Simulation summary

Task: estimate the harmonic transition-state theory on RPBE//rev-vdW-DF2 result for the reaction N2H4* → 2 NH2* on Ru(10-15) precovered with 1.2 dmbd per nm² (1.69 nm² cell, dmbd: 2,3-dimethylbutadiene) (remark: any barrier to entering the layer is left out).
Answer: log10 of the unblocked reaction probability per gas-surface encounter at 300 °C (no blocking by the layer) 0.0

Q: What does harmonic transition-state theory on optB88-vdW//rev-vdW-DF2 give for the reaction Sc(Me-amd)Cp2* → Sc(CH3NC(CH3)NCH2)Cp2* + H* on Al/Sc-terminated Al3Sc(111) precovered with 2.5 CH3CH(CH2)CH3 per nm² (2.03 nm² cell, Me-amd: N,N'-dimethylacetamidinate) (remark: the same calculation in rev-vdW-DF2 missed its lab check on clean surfaces' barriers; any barrier to entering the layer is left out; may be too fast, as any rise to the separated fragments isn't counted)?
A: The log10 of the unblocked reaction probability per gas-surface encounter at 300 °C (no blocking by the layer) is -3.2.

Task: estimate the harmonic transition-state theory on rev-vdW-DF2 result for the reaction H2O2* → 2 OH* on Ir(111) precovered with 2.5 Me-amd per nm² (1.61 nm² cell, Me-amd: N,N'-dimethylacetamidinate) (remark: this method missed its lab check on clean surfaces' barriers; any barrier to entering the layer is left out).
Answer: log10 of the unblocked reaction probability per gas-surface encounter at 300 °C (no blocking by the layer) 0.0

Q: What does harmonic transition-state theory on RPBE//rev-vdW-DF2 give for the reaction SiH3N(CH3)2* → N(CH3)2* + SiH3* on Si-terminated TaSi2(10-12) precovered with 7.9 Cl per nm² (1.53 nm² cell) (remark: the layer has a lower arrangement that the search missed; the surface itself rearranges; the layer rearranges into a higher form than its reference, and a lower one may exist; may include a further rebuilding of the surface; any barrier to entering the layer is left out; may be too fast, as any rise to the separated fragments isn't counted)?
A: The log10 of the unblocked reaction probability per gas-surface encounter at 300 °C (no blocking by the layer) is -22.0.

Task: estimate the harmonic transition-state theory on r2SCAN+rVV10//rev-vdW-DF2 result for HCl* → Cl* + H*, RhAl(110), Al/Rh-terminated, 6.9 Cl·nm⁻² pre-adsorbed (supercell area of 1.01 nm²) (remark: the same calculation in rev-vdW-DF2 missed its lab check on clean surfaces' barriers; any barrier to entering the layer is left out).
Answer: log10 of the unblocked reaction probability per gas-surface encounter at 300 °C (no blocking by the layer) -0.9

Task: estimate the harmonic transition-state theory on RPBE//rev-vdW-DF2 result for MoOF<sub>4</sub>* → MoOF<sub>3</sub>* + F* on Mo(110) precovered with 10.7 O/nm² (supercell area of 1.12 nm²) (remark: the layer has a lower arrangement that the search missed; the layer rearranges into a higher form than its reference, and a lower one may exist).
Answer: log10 of the unblocked reaction probability per gas-surface encounter at 300 °C (no blocking by the layer) -6.9

Q: What does harmonic transition-state theory on optB88-vdW//rev-vdW-DF2 give for the surface reaction Si<sub>2</sub>H<sub>6</sub>(a) → 2 SiH<sub>3</sub>(a) on Si-terminated Mo<sub>3</sub>Si (110) precovered with 5.9 I per square nanometre (supercell area of 1.35 nm²) (remark: the same calculation in rev-vdW-DF2 missed its lab check on clean surfaces' barriers; the layer rearranges into a higher form than its reference, and a lower one may exist)?
A: The log10 of the unblocked reaction probability per gas-surface encounter at 300 °C (no blocking by the layer) is -18.5.

Task: estimate the harmonic transition-state theory on optB88-vdW//rev-vdW-DF2 result for the reaction Co(iPr-amd)2* → Co(iPr-amd)* + iPr-amd* on Co/Si-terminated CoSi(100) precovered with 1.9 N(CH3)2 per nm² (1.56 nm² cell, iPr-amd: N,N'-diisopropylacetamidinate) (remark: the same calculation in rev-vdW-DF2 missed its lab check on clean surfaces' barriers; the barrier may be far too high, as the path may not begin at the reactant's lowest pose; the surface itself rearranges; the layer rearranges into a higher form than its reference, and a lower one may exist; only an estimate, as no saddle converged; may be too fast, as any rise to the separated fragments isn't counted).
Answer: log10 of the unblocked reaction probability per gas-surface encounter at 300 °C (no blocking by the layer) -4.3

Q: What does harmonic transition-state theory on r2SCAN+rVV10//rev-vdW-DF2 give for the elementary step H<sub>2</sub>O<sub>2</sub>* → OOH* + H* on the Rh(111) surface precovered by 2.5 Me-amd nm⁻² (1.57 nm² cell, Me-amd: N,N'-dimethylacetamidinate) (remark: the same calculation in rev-vdW-DF2 missed its lab check on clean surfaces' barriers; any barrier to entering the layer is left out; the slab's lower magnetic state isn't used; may be too fast, as any rise to the separated fragments isn't counted; a reactant or product has no intact minimum)?
A: The log10 of the unblocked reaction probability per gas-surface encounter at 300 °C (no blocking by the layer) is 0.0.

Task: estimate the harmonic transition-state theory on optB88-vdW//rev-vdW-DF2 result for the elementary step Si<sub>3</sub>H<sub>8</sub>* → SiH<sub>3</sub>SiHSiH<sub>3</sub>* + H* on the Si termination of NbSi<sub>2</sub>(10-12) at 5.2 nm⁻² I precoverage (supercell area of 1.53 nm²) (remark: the same calculation in rev-vdW-DF2 missed its lab check on clean surfaces' barriers; the layer rearranges into a higher form than its reference, and a lower one may exist; any barrier to entering the layer is left out).
Answer: log10 of the unblocked reaction probability per gas-surface encounter at 300 °C (no blocking by the layer) -3.8

Q: What does harmonic transition-state theory on rev-vdW-DF2 give for the reaction SiH2I2* → SiH2I* + I* on Si-terminated C54-TiSi2(111) precovered with 3.9 (Cp) per nm² (1.82 nm² cell) (remark: this method missed its lab check on clean surfaces' barriers; the layer has a lower arrangement that the search missed; the barrier may be far too high, as the top wasn't joined to the reactant; any barrier to entering the layer is left out; no saddle, as the path falls straight to the products)?
A: The log10 of the unblocked reaction probability per gas-surface encounter at 300 °C (no blocking by the layer) is -7.9.

Q: What does harmonic transition-state theory on r2SCAN+rVV10//rev-vdW-DF2 give for the reaction Ni(tmeda)Cl2* → NiCl2* + tmeda* on Al/Ni-terminated NiAl(110) precovered with 3.0 CH3CH(CH2)CH3 per nm² (1.64 nm² cell, tmeda: tetramethylethylenediamine) (remark: the same calculation in rev-vdW-DF2 missed its lab check on clean surfaces' barriers; the path may rise further; any barrier to entering the layer is left out; only an estimate, as no saddle converged; may be too fast, as any rise to the separated fragments isn't counted; may be bound too weakly, as this method favours another spin)?
A: The log10 of the unblocked reaction probability per gas-surface encounter at 300 °C (no blocking by the layer) is -0.9.

Q: What does harmonic transition-state theory on RPBE//rev-vdW-DF2 give for the reaction MoH2Cp2* → MoH2(Cp)* + (Cp)* on Si-terminated tetragonal MoSi2(112) precovered with 19.4 Mo per nm² (supercell area of 1.65 nm²) (remark: the surface itself rearranges; may be too fast, as any rise to the separated fragments isn't counted; DFT didn't follow the whole path)?
A: The reactive sticking coefficient at 300 °C (log10) is 0.0.

Q: What does harmonic transition-state theory on rev-vdW-DF2 give for the cleavage of SiH<sub>3</sub>Cl* into SiH<sub>3</sub>* and Cl* on the (111) face of Ni/Si-terminated NiSi predosed with 1.9 Me-amd per square nanometre (1.54 nm² cell, Me-amd: N,N'-dimethylacetamidinate) (remark: this method missed its lab check on clean surfaces' barriers; the saddle has no imaginary mode on a rigid slab; the layer rearranges into a higher form than its reference, and a lower one may exist; the search may have missed a lower arrangement of the layer; a lower path, on which other bonds change too, may exist; the barrier may be too low, as DFT didn't follow the whole path; getting through the layer probably has a higher barrier)?
A: The log10 of the unblocked reaction probability per gas-surface encounter at 300 °C (no blocking by the layer) is -4.3.

Task: estimate the harmonic transition-state theory on RPBE//rev-vdW-DF2 result for the reaction Co(Me-amd)2* → Co(CH3NC(CH2)NCH3)(Me-amd)* + H* on Si-terminated CoSi2(111) precovered with 2.7 N(CH3)2 per nm² (1.49 nm² cell, Me-amd: N,N'-dimethylacetamidinate) (remark: may be too fast, as any rise to the separated fragments isn't counted).
Answer: log10 of the unblocked reaction probability per gas-surface encounter at 300 °C (no blocking by the layer) -25.8

Q: What does harmonic transition-state theory on rev-vdW-DF2 give for the reaction SiH2Cl2* → SiHCl2* + H* on Si-terminated tetragonal WSi2(112) precovered with 14.5 Si per nm² (1.24 nm² cell) (remark: this method missed its lab check on clean surfaces' barriers; the surface itself rearranges; the layer rearranges into a lower form than its reference; the search may have missed a lower arrangement of the layer)?
A: The reactive sticking coefficient at 300 °C (log10) is -1.6.

Task: estimate the harmonic transition-state theory on rev-vdW-DF2 result for TaF<sub>5</sub>* dissociation to TaF<sub>4</sub>* + F* on the (110) face of Al-terminated Al<sub>3</sub>Ta carrying 7.2 CH<sub>3</sub> per nm² (supercell area of 1.4 nm²) (remark: this method missed its lab check on clean surfaces' barriers; the layer has a lower arrangement that the search missed; the saddle has no imaginary mode on a rigid slab; the layer rearranges into a lower form than its reference; any barrier to entering the layer is left out; may be too fast, as any rise to the separated fragments isn't counted).
Answer: log10 of the unblocked reaction probability per gas-surface encounter at 300 °C (no blocking by the layer) -4.2

Task: estimate the harmonic transition-state theory on RPBE//rev-vdW-DF2 result for the dissociation SiCl<sub>4</sub>* → SiCl<sub>3</sub>* + Cl* on the mixed Ru/Si-terminated RuSi(110) surface (CsCl structure) precovered with 6.2 CO per nm² (supercell area of 0.97 nm²) (remark: may be too fast, as any rise to the separated fragments isn't counted; DFT didn't follow the whole path).
Answer: log10 of the unblocked reaction probability per gas-surface encounter at 300 °C (no blocking by the layer) -26.6

Q: What does harmonic transition-state theory on rev-vdW-DF2 give for Si<sub>3</sub>H<sub>8</sub>* dissociation to SiH<sub>3</sub>SiHSiH<sub>3</sub>* + H* on the (111) face of Si-terminated NiSi<sub>2</sub> carrying 5.2 CH<sub>2</sub>CHCH<sub>2</sub> per nm² (supercell area of 1.15 nm²) (remark: this method missed its lab check on clean surfaces' barriers; the layer has a lower arrangement that the search missed; the surface itself rearranges; the layer rearranges into a lower form than its reference; the search may have missed a lower arrangement of the layer; the barrier may be too low, as DFT didn't follow the whole path)?
A: The log10 of the unblocked reaction probability per gas-surface encounter at 300 °C (no blocking by the layer) is -13.2.

Task: estimate the harmonic transition-state theory on optB88-vdW//rev-vdW-DF2 result for the reaction H2* → 2 H* on Si-terminated IrSi(011) (axes b < a < c) precovered with 15.3 Si per nm² (supercell area of 1.57 nm²) (remark: the same calculation in rev-vdW-DF2 missed its lab check on clean surfaces' barriers; the layer is metastable).
Answer: reactive sticking coefficient at 300 °C (log10) -6.1

Task: estimate the harmonic transition-state theory on rev-vdW-DF2 result for the reaction Ru(tmm)(CO)3* → Ru(tmm)(CO)2* + CO* on Al-terminated RuAl(100) precovered with 14.9 Al per nm² (1.61 nm² cell, tmm: trimethylenemethane) (remark: this method missed its lab check on clean surfaces' barriers; the saddle has no imaginary mode on a rigid slab; the surface itself rearranges; the layer is metastable; may be too fast, as any rise to the separated fragments isn't counted).
Answer: reactive sticking coefficient at 300 °C (log10) 0.0